Calculated properties

1. ZnAlON (Pmc2_1, orthorhombic): MPB, on r2SCAN with the gap of HSE06 minimum center-to-center spacing of two waveguides at a wavelength of 450 nm 786 nm
2. Zn2AlTaN4 (I-4, tetragonal), temperature: 500, grain: 100: DFT-r2SCAN c-axis κ_lat at 500 K from first-principles Boltzmann transport (r²SCAN) 24.99 W/(m·K)
3. Rb2MgSnTe4 (I-42m, tetragonal): r2SCAN+rVV10 net magnetic moment μ 0.00 μB/atom
4. TiRuP4 (P2/m, monoclinic): DFT-HSE06 cell volume per atom 15.3 Å³ per atom
5. Cu2Be4O5 (C2, monoclinic): r2SCAN+U shear elastic modulus 87 GPa, Young modulus 223 GPa
6. ZrPtSi (F-43m, cubic), carriers: holes: a thermal average over PBEsol's bands (fitted to HSE06's, with spin-orbit coupling) hole conductivity effective mass (HSE06 bands) 0.834 m₀
7. CdTiO3 (R3c, rhombohedral), (10-14) facet: DFT-r2SCAN E_surf 1.17 J m⁻²
8. Hf3NH4 (R-3m, rhombohedral): DFT-PBEsol K0 186 GPa
9. ordered AlAs0.2P0.8 (I-4, tetragonal): DFT-HSE06 theoretical Eg 2.22 eV
10. MnFe2O5 (Cmcm, orthorhombic): PBEsol+DMFT at 600 K with no U on the anions optical absorption edge of the insulator at α = 5 μm⁻¹ from dynamical mean-field theory 1.2 eV, α_DMFT(λ = 633 nm) 13.4 per μm, DMFT-calculated reflectivity R at λ = 633 nm 21 %, paramagnetic band gap in the DMFT optical calculation 0.9 eV, DMFT solar absorptance of a 200 nm film 72 %
11. MgRu2O8 (P1, triclinic): r2SCAN+rVV10 (remark: the magnetic order is undecided) largest atom-resolved magnetic moment 0.69 μ_B, saturation magnetization 0.13 T, energy of the lowest non-ferromagnetic order relative to the ferromagnetic state 4 meV per magnetic atom
12. Ba3ScTe5 (P6_3/mcm, hexagonal): r2SCAN+rVV10 cell volume per atom 34.3 Å³ per atom
13. Li2AuTaTe4 (Pma2, orthorhombic): DFT-r2SCAN a-axis lattice thermal conductivity at 300 K (r2SCAN, phonon BTE) 1.13 W/(m·K), κ_lat,b (300 K, BTE, r2SCAN) 0.87 W/(m·K), c-axis κ_lat at 300 K from first-principles Boltzmann transport (r²SCAN) 0.81 W/(m·K), thermal-conductivity-weighted median phonon mean free path at 300 K from r2SCAN BTE calculations 72.8 nm, isotope-pure κph at T = 300 K, averaged over directions (BTE, r2SCAN) 0.94 W/(m·K), four-phonon contribution to the total scattering rate of heat-carrying phonons at 300 K (r2SCAN) 32 %
14. CaTiO3 (R3c): DFT-r2SCAN (remark: without LO-TO splitting) highest Γ-point phonon frequency 832 1/cm
15. Ba2PtO3 (Immm, orthorhombic): DFT-r2SCAN cell volume per atom 17.6 Å³ per atom
16. Mg4HfN4 (P2/m): r2SCAN, averaged at 300 K, over all directions ⟨mh*⟩ 0.98 m₀
17. LaAuIn4 (Cmcm): r2SCAN, for the best-conducting or the mean polarisation lowest plasmon energy (best-conducting or mean polarization) 11.24 eV
18. double perovskite Sr2CdTeO6: r2SCAN's harmonic phonons fixed-lattice zero-point renormalisation (ZPR) of the bandgap using r2SCAN phonons -430 meV, band gap renormalization at 300 K (fixed lattice, r2SCAN phonons) -565 meV
19. V3MoN4 (P-6m2): DFT-r2SCAN ρ_calc 7.12 g/cm³, decomposition energy (negative if stable) 17 meV per atom, cohesive energy (E_coh) 6.00 eV/atom, total density of states (TDOS) at EF 0.29 per eV per atom
20. Sr3Ta2Si2N8 (Pca21): DFT-r2SCAN cell volume per atom 15.7 Å³ per atom
21. Ti6MnFe14Si7 (R-3, rhombohedral): DFT-r2SCAN net magnetic moment μ 0.11 μB/atom
22. NaAlSi3As2 (R3m, rhombohedral), temperature: 300: Boltzmann equation in PET-MAD, on a structure that the potential relaxed and DFT didn't κC/(κP + κC) at 300 K (phonon BTE, ML potential) 0.96 %, four-phonon scattering rate normalized to the total rate for heat-carrying phonons at 300 K (BTE with MLP force constants) 11.9 %, thermal-conductivity-weighted median phonon mean free path at 300 K from the BTE with a machine-learning interatomic potential 36.4 nm, BTE-calculated a-axis lattice thermal conductivity κL at T = 300 K using a machine learning potential (MLP) 14.39 W/(m·K), MLIP-BTE κl ∥ b at 300 K 14.39 W/(m·K), lattice thermal conductivity along the c axis at 300 K (BTE, MLIP) 1.39 W/(m·K)
23. Cs2RbTlCu4Ge4Se12 (P4cc): DFT-HSE06 cell volume per atom 30.8 Å³ per atom
24. ordered PbZr0.5Ti0.5O3 (R3m, rhombohedral): r2SCANh ΔHf -2.62 eV/atom